Computed values

Crystal & Case & Theory & Si-Si distance at the transition state (a bond that the reaction forms) [Å] & H-H distance at the transition state (a bond that the reaction forms) [Å] & Si-H distance at the transition state (a bond that the reaction breaks, shorter of two) [Å] & Si-H distance at the transition state (a bond that the reaction breaks, longer of two) [Å] & Lower bound on the transition state's imaginary frequency [cm-1] \\
\hline
Si(111) surface with H termination & reaction SiH3CH3(g) + H* → SiH2CH3* + H2(g) (exchange with a surface group; the two bonds swap partners) at a surface Si atom, lateral cell area of 1.15 nm² & r2SCAN+rVV10 & 2.61 & 0.99 & 1.70 & 1.86 & 981 \\